At the r²SCAN+rVV10 level, a metal–ferroelectric–metal stack (P4mm PbZr₀.₅Ti₀.₅O₃ (001) film, CoAl (001) electrodes with Co termination, short-circuited) (17 cation planes thick, ending in PbO, ordered alloy, CsCl-type CoAl strained to fit the film, abrupt single-domain model, planes counted from the interface that the polarization points away from) (remark: not checked against measurements) shows a mean cation Bader charge in cation plane 13 of 1.40 e, a mean cation Bader charge in cation plane 14 of 2.46 e, a mean cation Bader charge in cation plane 15 of 1.40 e, a mean cation Bader charge in cation plane 16 of 2.44 e and a mean cation Bader charge in cation plane 17 of 0.85 e.